First-principles data

With PBE+D3(BJ), we obtain for AlNbP2Cl2 (P2/m) an avg. NN distance at the P site (3 neighbors) of 2.471 Å.
With DFT-PBE, we obtain for SiGe₅P₈ (#6) an avg. NN distance at the P site (3 neighbors) of 2.356 Å.
Calculations on HgPSe₃ (#12) with PBE+D3(BJ) yield an avg. NN distance at the P site (3 neighbors) of 2.202 Å.
With DFT-PBEsol, we obtain for MnVP₂Br₂ (#6) an avg. NN distance at the P site (3 neighbors) of 2.274 Å.
Calculations on Si₅GeP₈ (#6) with DFT-PBE yield an avg. NN distance at the P site (3 neighbors) of 2.280 Å.
Calculations on SiGe2P4 (P21/m) with DFT-r2SCAN yield an avg. NN distance at the P site (3 neighbors) of 2.306 Å.
Calculations on MnFeP2O6 (Cm) with DFT-PBE yield an avg. NN distance at the P site (3 neighbors) of 1.600 Å.